{"formula": "BaSrTi2O6", "sg": "Fm-3m", "xc": "HSE06", "remark": "doubtful: it includes the strain energy of another functional's geometry", "ΔH_mix relative to SrTiO3 (Pm-3m) and BaTiO3 (Pm-3m) [meV per atom]": 8.048}